Computed values

Bi2AuAgO4 [C2/m, #12] by DFT (PBEsol) => ε_s 24.9
Ca3PBr3 [Pm-3m, #221], -1.5% uniaxial strain along [001] by DFT (PBEsol) => ε_s 11.3
ordered Mg0.2Cd0.8S0.4Se0.6 [R3m, #160] by r2SCAN meta-GGA (remark: doubtful) => ε_s 9.0
CsO [Cmce, #64] by r2SCAN meta-GGA => ε_s 8.5
CaSc2ZrO6 [R3] by DFT (PBEsol) => ε_s 18.7
ordered NaCaAs0.5P0.5 [P-4m2, #115] by r²SCAN+D3(BJ) => ε_s 9.2
Mg2RaSeS2 [Immm, #71] by r2SCAN meta-GGA => ε_s 14.7
LaSb2O4Cl [P4/mmm, #123] by DFT (PBEsol) => ε_s 70.7
Sn2Mg2GeO8 [C2, #5] by r2SCAN meta-GGA => ε_s 9.3
MgAgCsTe2 [I-4m2, #119], -1.5% uniaxial strain along [100] by PBEsol+D3(BJ)-ATM => ε_s 10.0
ScLiCs2Cl6 [Fm-3m, #225], at 1 GPa by r2SCAN meta-GGA => ε_s 9.7
CsRb2Ir3Te6 [Cm] by DFT (PBEsol) (remark: doubtful) => ε_s 14.6
ordered Cs1.5Rb0.5Se [P-4m2, #115], at 0.5 GPa by DFT-LDA => ε_s 6.3
NbHfLaO6 [P-31c, #163] by r²SCAN+D3(BJ)-ATM => ε_s 28.3
TlKI2 [R3m, #160] by DFT (PBEsol) => ε_s 9.8
VKOBr3Cl [P1, #1], +0.75% biaxial strain in the (001) plane by DFT (PBEsol) (remark: doubtful) => ε_s 8.7